Computed values

We ran r2SCAN+rVV10 on rhombohedral Li2KAsBr6 (R-3) and found that its effective mass of electrons is 3.70 m₀.